At the r²SCAN level, Ni11BeGe4 (112) in No. 141 (ISPIN = 1) shows an E_surf of 1.62 J/m^2.
According to Boltzmann equation in PET-MAD, on a structure that the potential relaxed and DFT didn't, MgV2O6 in No. 12 (temperature: 300) has a relative coherence contribution to the lattice thermal conductivity at 300 K (BTE, machine-learned potential) of 12.49 %, a 4ph share of the total scattering rate of heat-carrying phonons at 300 K (phonon BTE with an ML potential) of 8.8 %, a phonon mean-free-path at a normalised accumulated thermal conductivity of 0.5 at 300 K (Peierls–Boltzmann equation, ML interatomic potential) of 4.7 nm, an a-axis lattice thermal conductivity at 300 K (BTE, machine-learned potential) of 4.04 W/mK, a κ_lat along the b axis at 300 K from the phonon Boltzmann equation with a machine-learned potential of 6.23 W/mK and a lattice thermal conductivity along the c axis at 300 K (BTE, MLIP) of 3.83 W/mK.
According to r²SCAN+rVV10, KSbSe2 (310) in No. 9 (remark: may be polar) has an E_surf of 0.26 J/m^2.
According to r²SCAN, MgMnSi in No. 62 has a rigidity modulus of 47 GPa and an elastic modulus (E) of 114 GPa.
At the r²SCAN+rVV10 level, TlCu2S2 in No. 139 shows a rigidity modulus of 22 GPa and an elastic modulus (E) of 58 GPa.
According to r²SCAN, ZnAl2SiAs4 in No. 82 has an electronic dielectric permittivity εel (r2SCAN meta-GGA) of 9.40.
According to r²SCAN+D4, Zr2Al4C5 in No. 166 has a density of 4.43 g/cm^3, a decomposition energy (negative if stable) of 30 meV atom⁻¹ and a DOS at EF of 0.17 per eV per atom.
According to strained cells' levels (r²SCAN, without spin-orbit coupling), changchengite (BiIrS) (temperature: 600, bands: hse06, carriers: holes, doping: 19) has a hole deformation potential Ξh of 2.2 eV.